monoclinic GaAl₃B₄N₈ (space group No. 8), point defect O_N (site 3 of 8), site fraction 1/16 / DFT-PBEsol (remark: doubtful: the cells may differ in a second way, such as a distortion that only some of them made, so their differences needn't come from the stated change) / calculated widest gap near the Fermi level 2.256 eV
tetragonal Ti₂Rh₃(001) surface (space group No. 139), 7.5 Å thick film / rev-vdW-DF2 / calculated band gap 0.0 eV
Cd2Zn3SSe4 (space group C2), neutral Zn-on-Cd antisite, 40-atom cell, from the pure elements / SG4 (remark: doubtful: it includes the strain energy of another functional's geometry) / formation energy -0.1 eV
MgMnRhPt, (110)-cut slab, thickness ~9 Å, Cd replacing the outermost Mg atoms / WC / net magnetic moment 1.1 μB/atom